{"compound": "HgZn5S4Te2", "space_group": "R3", "system": "neutral S vacancy (site 2 of 2), 24-atom cell", "method": "RS-DDH", "theoretical widest gap near the Fermi level [eV]": 1.773, "theoretical gap between filled and empty levels [eV]": 1.773}
{"compound": "tetragonal silver(II) sulfate", "space_group": "I-4", "method": "HSEsol", "theoretical band gap [eV]": 0.00}
{"compound": "Sc6Sn2O", "space_group": "P-3m1", "system": "(0001) surface, 10.2 Å film", "method": "DFT-r2SCAN", "work function [eV]": 3.83}
{"compound": "rhombohedral Al7Ta6", "space_group": "R-3m", "method": "DFT-PBEsol", "density of states within about 0.4 eV of the Fermi level [states/eV per atom]": 0.589}